Simulation summary

- HfF4 (amorphous), reaction Hf* + 4 F* + HBr(g) → Hf vacancy + HfF3Br(g) + HF(g) at a top Hf atom (originally bonded to 6 F), 1.39 nm^2 surface supercell: rev-vdW-DF2//r2SCAN+rVV10 (remark: r2SCAN+rVV10 missed its lab check on which materials etch; one site of one small amorphous model) overall reaction energy, normalised to the number of atoms removed 2.44 eV
- Si(001)-(2×1)-H surface with the in-plane lattice strained −3.0% from its unstrained value, reaction PH3(g) + H* → PH2* + H2(g) (exchange with a surface group; the two bonds swap partners) at a surface Si atom, periodic surface cell, 2.22 nm²: HSE06-D3(BJ)//r2SCAN+rVV10 (remark: not checked against measurements) activation energy from the adsorbed state 2.12 eV, TS energy vs. separated reactants 1.85 eV, reverse reaction barrier relative to the adsorbed product state 2.24 eV, overall reaction barrier, maximum energy rise from any state to a subsequent state, including product desorption 2.12 eV
- wurtzite GaN co-doped with Zn (12.5% of cation sites) and Mo (4.17% of cation sites), no applied stress, one SQS realization with cell contents Ga40Zn6Mo2N48: r2SCAN+rVV10 average Bader charge per Ga atom 1.66 e, average Bader charge per Zn atom 1.12 e, average Bader charge per Mo atom 2.25 e, average Bader charge per N atom -1.62 e
- gas-phase dissociative ionization e⁻ + PH2(OEt) → PH(OEt) + H⁺ + 2 e⁻: r2SCAN-D4//ωB97X-D3(BJ) (remark: not checked against measurements) thermochemical onset at 0 K 16.76 eV
- one V adatom on unsupported graphene with a double vacancy whose 4 dangling bonds are each capped by one H: rev-vdW-DF2 on r2SCAN+rVV10 geometries (remark: the same calculation in r2SCAN+rVV10 missed its lab check) adsorption energy at the most stable site, relative to the isolated atom (positive = bound) 2.51 eV, saddle-point energy for passing through, measured from the free-atom limit -1.65 eV, energy of the lowest-energy site referenced to the adatom on the pristine sheet -1.24 eV, ΔETS for passing through the sheet (ref. adatom on pristine sheet) -0.39 eV
- CuAl2 (copper dialuminide) (space group I4/mcm, no. 140), Ag diffusion by exchange with a vacancy, replacing aluminum, with an aluminum-site vacancy as its partner: PBEsol on r2SCAN geometries (remark: the same calculation in r2SCAN missed its lab check) diffusion activation energy at constant vacancy concentration 0.49 eV
- ferroelectric lithium niobate (space group R3c, no. 161), Hf at the Nb position (Hf(Nb)): DD-RSH-CAM (remark: a further charge may be stable; this method missed its lab check) highest stable charge q 3 e, lower limit of the stable charge states -1 e
- unsupported (110) nanosheet comprising 6 cationic layers of t-Hf0.5Zr0.5O2 (P42/nmc), 3.6 x 3.6 x 5.2 Å reference cell for hkl, interleaved Hf and Zr planes, top and bottom surfaces each with 1 HF adsorbed per 26 Å² cell: r2SCAN+rVV10 (remark: not checked against measurements; it may have no barrier to the lower form; only metastable) average bond length of 2-fold coordinated surface F 2.12 angstrom, average Bader charge of 2-fold coordinated surface F -0.75 e, average bond length of 2-fold coordinated surface O 2.00 angstrom, average Bader charge of 2-fold coordinated surface O -1.22 e, average bond length of 3-fold coordinated surface O 2.16 angstrom, average Bader charge of 3-fold coordinated surface O -1.36 e
- uncovered TiN(100) vs. amorphous Si3N4 functionalized with NH2 at 4.3/nm² and NH at 4.3/nm², initial uptake of bis(ethylcyclopentadienyl)ruthenium after the inhibitor acetic acid (100 Pa; a full layer wherever it stays), precursor partial pressure 10 Pa: transition-state theory on r2SCAN+rVV10 (no better than guessing on published processes) (remark: this method missed its lab check on sticking probabilities; first steps on ideal surfaces, not a film's selectivity; one patch of a glass that a learned potential made; the slab has a lower form; this approach missed its lab check on selectivity; uptake on Si3N4 may be too low; uptake on TiN(100) may be too low) orders of magnitude in uptake-rate ratio, TiN(100) over Si3N4, at 150 °C -4.4, orders of magnitude in uptake-rate ratio, TiN(100) over Si3N4, at 250 °C -3.5, orders of magnitude in uptake-rate ratio, TiN(100) over Si3N4, at 350 °C -2.8
- solid In(C9H19N)(C3HF6O)3 (C9H19N has SMILES CC1(C)CCCC(C)(C)N1, C3HF6O has SMILES [O-]C(C(F)(F)F)C(F)(F)F), molecular crystal, space group P21/c, Z = 4 in the primitive cell: r2SCAN-D4//rev-vdW-DF2 (remark: the same calculation in rev-vdW-DF2 missed its lab check on differences between like compounds) magnitude of the static lattice energy (vibrations neglected) 131.0 kJ mol⁻¹, ΔH_subl at T = 298 K 126.0 kJ mol⁻¹, D4 dispersion contribution to the static sublimation energy 75.2 kJ mol⁻¹
- wurtzite GaN with Zn on 4.17% of the cation sites and O on 4.17% of the anion sites, stress-free, one quasi-random Ga46Zn2N46O2 cell, uniform polarization reversal through the layered hexagonal structure: HSE06 on r2SCAN+rVV10 geometries calculated bandgap energy (at the transition state) 2.68 eV
- Ag (silver), vacancy-mediated Ru diffusion on the Ag sublattice, path: the lowest for long-range travel: RPBE (remark: a rival form or path lies close; the same calculation in PBEsol missed its lab check) migration volume (positive if pressure raises the barrier) 4.8 Å³, rate of change of the diffusion barrier with equibiaxial tensile strain in the (111) plane, lowest value over orientations -26 meV/%, rate of change of the diffusion barrier with equibiaxial tensile strain in the (111) plane, highest value over orientations -26 meV/%, lowest (signed) strain coefficient of the migration energy among orientations, under uniaxial tension along [100] -62 meV/%, upper limit over orientations of the slope of hopping barrier versus tensile strain, uniaxial loading along [100] 26 meV/%
- amorphous InGaZnO_x (In/Ga/Zn molar ratio 2/1/3), Ga atom (bonded to 5 O; 2.66 Å from the defect) at an O vacancy holding one H (charge -1; as H on metal; the missing O was bonded to 1 In, 2 Ga and 1 Zn; nearest metals Ga at 1.3 Å, In at 1.7 Å, Zn at 2.7 Å, Ga at 3.1 Å and Zn at 3.3 Å): LAK on r2SCAN geometries (remark: such values missed their lab check; a learned potential made the glass; metals trap two of the electrons, and in HSE06 such forms are almost never as stable as charge +1) ⁷¹Ga NMR quadrupolar coupling parameter C_Q 25.3 MHz
- SiOCH model surface of methylated a-SiO2 (2.8 Si-CH3/nm², 1.4 OH/nm²), reaction O-H* + MoCl5 → O-MoCl4* + HCl, simulation cell cross-section 1.45 nm²: optB88-vdW//r2SCAN+rVV10 (remark: r2SCAN+rVV10 missed its lab check on barriers; one patch of a glass that a learned potential made; the slab may have a lower form) activation barrier from the adsorbed state 0.60 eV, apparent activation energy relative to the separated reactants -0.25 eV
- the aqueous cleavage of the Si-F bond of Si(OSiH3)3-F (a cluster model of fluorinated SiO2) by water (helped by HF), 3 further explicit waters, etchant at 1 mol/L, associative path: DLPNO-CCSD(T)/CBS//B3LYP-D4 plus ωB97M-V/SMD solvation (remark: this method missed its lab check; in ωB97M-V/SMD it lies below a neighboring minimum, so is no barrier from that side) ΔG‡(TS1) vs. separated reactants (Si–O formation + H transfer, 25 °C) 75.1 kJ mol⁻¹
- amorphous InGaZnO_x (In/Ga/Zn molar ratio 1/3/2), In atom (bonded to 6 O at 2.08 to 2.25 Å), quenched structure 7, no defects: r2SCAN with semicore states (remark: such values missed their lab check, which had only other elements; a learned potential made the glass) ¹¹⁵In NQCC (C_Q) 204 MHz
- [Ni(OH)2(H2O)4]⁺ + H⁺ + e⁻ = [Ni(OH)(H2O)5]⁺ (aqueous): r2SCAN-D4/SMD//B3LYP-D4 with no outer waters (remark: the same calculation in ωB97M-V/SMD missed its lab check; the method's mean absolute error on like measurements is 0.26 V) standard reduction potential vs. SHE 1.60 V
- In_3/TiN(100) (clean surface), putative global minimum, unreacted with the surface: RPBE (remark: the same calculation in r2SCAN+rVV10 missed its lab check) energy released per atom when isolated adatoms aggregate into the cluster (positive if exothermic) 0.43 eV, ΔE for detaching one adatom to infinite separation on the surface 0.59 eV, per-atom atomization energy of the supported cluster, to free atoms and the bare surface 1.56 eV
- AlH2Cp adsorbed on Al/Co-terminated CoAl(110): optB88-vdW//rev-vdW-DF2 (remark: the same calculation in rev-vdW-DF2 missed its lab check) formation energy (against AlH2Cp(g)) -3.57 eV, E_form (ref. Al(s), CH4(g), H2(g)) 2.83 eV
- rutile magnesium fluoride (space group P42/mnm, no. 136), interstitial O atom (O(i)): r2SCAN (remark: the guest may have taken a host atom's site) QTAIM charge of the O atom with the defect in the -2 charge state -1.67 e
- isolated neutral Be–In diatomic system, lowest-energy electronic state found: scalar-relativistic r2SCAN energy of the second-lowest electron configuration found relative to the lowest at r = 0.25 Å 0.27 eV, energy of the second-lowest electron configuration found relative to the lowest at r = 0.3 Å 0.70 eV, energy of the second-lowest electron configuration found relative to the lowest at r = 0.6 Å 0.59 eV, energy of the second-lowest electron configuration found relative to the lowest at r = 1.6 Å 0.81 eV, energy of the second-lowest electron configuration found relative to the lowest at r = 1.8 Å 0.29 eV, energy of the second-lowest electron configuration found relative to the lowest at r = 2 Å 0.19 eV
- *MoOI → *MoI + *O over Mo(111): RPBE//rev-vdW-DF2 activation energy from the adsorbed reactant 0.76 eV
- gaseous pivalic acid (tBuCOOH), C atom (bonded to 3 H and C; one of 3 alike), single molecule in vacuum: r2SCAN+rVV10 bond distance R(C–H) 1.09 angstrom, r(C-C) 1.54 angstrom
- CH3CH2CH2(ads) on the mixed Mo–Si termination of tetragonal MoSi2(110): rev-vdW-DF2 net charge of the adsorbed species by Bader analysis -0.61 e, work function change upon adsorption at one adsorbate per 1.25 nm² -0.38 eV, highest adsorbate normal-mode frequency (harmonic approximation) 3022 cm⁻¹
- Ir(111) surface with a 1/4 ML (2×2) oxygen overlayer in fcc hollow sites, C atom (bonded to O, and to Ir of the surface) of intact adsorbed Mo(CO)6, surface concentration Γ = 0.98 nm⁻²: RPBE ΔSCF on r2SCAN+rVV10 geometries (remark: its lab check passed, but had no case like this; partly dissociated, with a bond stretched by over 18%; at best metastable, as a reacted form is lower; a bond of the surface opens) C 1s binding energy (referenced to the Fermi level, calibrated to one measured line) 285.95 eV
- a 4-atom Mn cluster on monolayer WSe2, lowest heaped or upright form: r2SCAN+rVV10 shortest intracluster Mn–Mn distance 2.65 angstrom, closest contact with a surface Se atom 2.62 angstrom, sum of the Bader charges of the cluster atoms 1.22 e, cluster-projected net spin moment, Hirshfeld scheme 8.7 Bohr magnetons, adhesion energy relative to the free cluster frozen in its supported geometry (positive = bound) 1.53 eV
- an extra O atom in amorphous Ti35Si22N43, mean over cells, no tunneling: r2SCAN + harmonic transition-state theory (remark: not checked against measurements; mostly host atoms move at a saddle, so the prefactor is poor; a site's energy may be too low, if the glass itself settled; a most stable site has a host atom moved to another place, and a lower one may have been missed; for H in metallic glasses such barriers are mostly above the measured ones; a learned potential made the glass; may be off by several orders of magnitude) log10 of the diffusion coefficient in m²/s at 25 °C -42.7, log10 of the diffusion coefficient in m²/s at 100 °C -35.4, log10 of the diffusion coefficient in m²/s at 400 °C -22.5
- peroxo defect of charge +2 arising from hole self-trapping in noncrystalline Ga-Zn oxide (Ga:Zn molar ratio 1:5), Fermi level at the conduction band minimum, against the perfect film: r2SCAN (remark: a learned potential made the glass; not checked against measurements, and a related check on crystals missed) standard deviation over sites at the top of the valence band of the formation energy (charge +2) 0.25 eV
- α-Al2O3 (space group R-3c), N on O's site, charge 0, C2 symmetry, atom: the defect's N, with 4 Al as neighbours: RPBE at r2SCAN's lattice ωE (stiffest axis, all other atoms clamped) 702 cm⁻¹
- amorphous InGaZnO4, In atom (with a share of the trapped electrons; neighbours O at 2.10, 2.17, 2.31 and 2.33 Å; nearest metal Zn at 2.57 Å; 1.66 Å from the defect) at an O vacancy (charge 0; the missing O was bonded to 3 In and 1 Zn; nearest metals In at 1.7 Å, Zn at 1.7 Å, In at 2.3 Å, In at 2.6 Å and Ga at 3.6 Å): LAK on r2SCAN geometries (remark: such values missed their lab check, which had only other elements; a learned potential made the glass) ¹¹⁵In NQCC (C_Q) -305 MHz, EFG tensor asymmetry 0.49
- an α-In2Se3-type monolayer of Ga2Se3, in a form that is polar, but stacked as AbBaC, on its own relaxed lattice: r2SCAN (remark: not checked against measurements) energy measured from that of the polar configuration 7.43 meV per 5-atom cell
- first transition state in the aqueous cleavage of the Si-H bond of Si(OSiH3)2(SiH3)-H (a cluster model of silicon's native oxide) by HF2⁻, 3 further explicit waters, etchant at 1 mol/L, associative path; at this point: Si-O forms and H transfer: ωB97M-V/SMD//B3LYP-D4 Si-H Wiberg bond order (bond to the leaving group) 0.87, central Si atomic charge (IAO) 1.21 e, IAO-derived partial atomic charge on the H being displaced -0.19 e, bond order (Wiberg) of the nascent Si–O bond 0.31